Computed values

Calculations on an adatom of S on free-standing monolayer 1T-PtSe2 with HSE06 (remark: depends on the cell's size; not checked against measurements) yield a binding energy of the free neutral atom to the sheet (positive if bound) of 2.23 eV.
Calculations on intralayer Mo interstitial in free-standing monolayer 2H-WS2 with rev-vdW-DF2 (remark: the same atoms are lower as another defect; not checked against measurements) yield a binding energy of the free neutral atom to the sheet (positive if bound) of 1.71 eV.